Computed values

With PBEsol, we obtain for Y5FeRh4H30 (space group R-3m) (remark: the magnetic order is undecided) a net magnetization of 0.0 μB/atom.

Calculations on trigonal Sc2IrO6 (space group P321) with r2SCAN yield a net magnetization of 0.0 μB/atom.

Calculations on cubic TiAuGa (space group F-43m) with r2SCAN yield a net magnetization of 0.0 μB/atom.

Calculations on orthorhombic ScSi (space group Immm) with r2SCAN yield a net magnetization of 0.0 μB/atom.